Calculated properties

| Compound | Symmetry | Case | Functional | Calculated width of the largest electronic gap close to EF [eV] | Calculated gap between the highest occupied and lowest unoccupied levels [eV] | lab value |
|---|---|---|---|---|---|---|
| CdSnO3 | C2/m | Sb substituting for Sn, 25% Sb | PBE+D2 | 0.592 | 0.000 | undoped CdSnO3 (perovskite): band gap = 3.0 eV |